Crystal	Symmetry	System	Theory	Remark	Result
pair of neutral Rh and Bi atoms in vacuum	-	lowest state identified, spin-unrestricted SCF	scalar-relativistic CCSD(T)	unlike r2SCAN's	Nα − Nβ at R = 1.5 Å 0.00; Nα − Nβ at R = 2.4 Å 0.00
AlMe2(OiPr) adsorbed on dried amorphous SiO2, with strained, exposed Si and 1.4 free OH per nm²	-	adsorbed as the whole molecule, 0.69 per square nanometre	r2SCAN+rVV10	one small patch, and a learned potential made the glass; the surface is metastable, as it has a lower form; at best metastable, as a reacted form is lower in r2SCAN+rVV10	substrate deformation energy E_def,sub 1.98 eV; distortion energy of the adsorbate, E_dist,ads 0.92 eV; interaction energy of the deformed adsorbate and surface -5.29 eV; non-local van der Waals contribution to the adsorption energy -0.45 eV
C54 TiSi2	Fddd	P on Ti's site	DFT-PBEsol	not checked against measurements	relaxation volume 4.0 Å3; biaxial strain coefficient of the formation energy, (001) plane, tensile strain positive -52 meV/%; dE_f/dε (uniaxial stress ∥ [100], tensile ε > 0) 36 meV/%
the gas-phase dissociation VOBr3⁻ → VBr3⁻ + O	-	-	ωB97M-V//ωB97X-D3(BJ)	not checked against measurements; unsure, as CCSD(T) disagrees	reaction energy for dissociation at 0 K 5.67 eV
reaction MoH2Cp2* → MoH2(cyclo[CCHCHCHCH])(Cp)* + H* on Si-terminated tetragonal MoSi2(112)	-	-	optB88-vdW//rev-vdW-DF2	this method puts whole depositions too far uphill	ΔEr (each adsorbed species calculated separately) -1.11 eV
adsorbate-free Si(100) with buckled Si-Si dimers in a p(2×2) arrangement	-	Ta atom (bonded to 5 F, and to Si of the surface) of intact adsorbed TaF5, surface coverage 0.85 nm⁻²	HSE06 ΔSCF on r2SCAN+rVV10 geometries	its lab check passed, but had no case like this; partly dissociated, with a bond stretched by over 18%; its calibration, in a metal, may not carry over; less sure, as electrons probably drifted into a level that the hole pulls down; less sure for a transition metal in a compound	Ta 4f7/2 BE (vs. E_vac of the adsorbate-free surface, one-point calibration to experiment) 32.18 eV
a 5-layer stack of WSe2 in AbA BcB CaC AcA CaC stacking	-	sites lettered from the bottom, anions in capitals	r2SCAN+rVV10	not checked against measurements	Ev(Γ) vs. top-surface vacuum level -5.081 eV; projected weight of the highest-energy valence band state on layer 1 from the bottom 2 %; projected weight of the highest-energy valence band state on layer 2 from the bottom 17 %; projected weight of the highest-energy valence band state on layer 3 from the bottom 39 %; projected weight of the highest-energy valence band state on layer 4 from the bottom 34 %; projected weight of the highest-energy valence band state on layer 5 from the bottom 8 %
Al(CH3CH(CH2)CH3)F2* → Al(CH3CH(CH2)CH3)F* + F* on the Al-terminated γ-TiAl(110) surface	-	-	optB88-vdW//rev-vdW-DF2	this method puts whole depositions too far uphill	ΔEr (each adsorbed species calculated separately) 0.46 eV
NiAl(110) surface carrying 1.1 Cl atoms per nm² on its terrace	-	etch step *AlCl + *Cl → AlCl2(g) (the Al is an adatom, and takes Cl from the terrace), periodic surface cell, 0.92 nm² in area	rev-vdW-DF2//r2SCAN+rVV10	not checked against measurements	ΔEr for forming the adsorbed products, before they desorb -0.43 eV
Ir(111) with one Ir atom 4.4 Å below the surface replaced by Ru	-	-	rev-vdW-DF2	-	height h of Ru above the top atoms of the bare surface -4.40 Å; Ru offset from the lattice site 0.00 Å; shortest Ru–Ir distance 2.71 Å; QTAIM charge of Ru 0.32 e; maximum host-atom displacement 0.02 Å
wurtzite GaN	P63mc	As on N's site next to F on N's site, charge 0	DFT-r2SCAN	such values missed their lab check, which had only other elements	Ga 2p initial-state CLS (binding-energy scale, perfect-crystal reference) of one atom at a distance of 4.2 Å from the defect centre 0.10 eV
initially bare Si0.5Ge0.5(100), with buckled dimers (p(2×2)), after adsorbing 6.5 HCl per nm²	-	reaction HCl(g) → HCl(surface, split or whole), periodic surface cell, 1.23 nm² in area	rev-vdW-DF2//r2SCAN+rVV10	r2SCAN+rVV10 missed its lab check on metals; a rebuilt layer, which a real surface needn't reach; one random arrangement of the alloy	mean reaction energy between zero coverage and this coverage -1.54 eV; average ΔE of reaction over the coverage range from 4.9 per nm² to the present coverage -0.89 eV